Simulation summary

Compound & Space group & Functional & Average volume per atom [Å³ per atom] \\
\hline
AgSi$_{2}$P$_{3}$ & Cmc2$_{1}$ & r2SCAN meta-GGA & 19.6 \\
Bi$_{2}$NiO$_{6}$ & Pbcn & r²SCAN+U & 12.3 \\
Mn$_{2}$Ni$_{8}$Ga$_{3}$Al$_{2}$Si & R$\bar{3}$m & r2SCAN meta-GGA & 11.7 \\
Na$_{3}$SrFe$_{2}$(PO$_{4}$)$_{3}$ & R$\bar{3}$c & r²SCAN+U & 12.4 \\